With r2SCAN, we obtain for an Al2FeMn(001) slab [I4/mmm] (terminated by half a plane of Al, with MnFe beneath) a surface formation energy of 2.3 J/m2.